Simulation summary

At the HISS level, V_O with added S near the a-SiO₂/a-InGaZnO₄ interface (model 2) (0.4 Å deep in a-SiO₂, measured from interface 1) (remark: one site in one model; shallow levels aren't counted; includes a wider rearrangement of the stack) shows a stable charge state at the a-InGaZnO₄ VBM of 3 e and an equilibrium defect charge in the n-type limit, E_F = E_C of amorphous InGaZnO₄ of 0.00 e.